Computed values

crystal & case & functional & remark & nuclear quadrupole coupling constant C_Q of ⁷¹Ga [MHz] \\
\hline
amorphous InGaZnO4 & Ga atom (bonded to 4 O; 3.54 Å from the defect) at an O vacancy holding one H (charge +1; as H on metal; the missing O was bonded to 3 In and 1 Zn; nearest metals Zn at 1.9 Å, In at 2.0 Å, In at 2.4 Å, In at 2.4 Å and Ga at 3.5 Å) & HSE06 on r²SCAN geometries & such values missed their lab check; a learned potential made the glass & -14.1 \\